DFT results

DFT-r2SCAN run on Al8 Hf1 Ni5 Pt5 Zn1 (space group I-4, No. 82) finished: shear modulus G = 43 GPa, Young's modulus = 119 GPa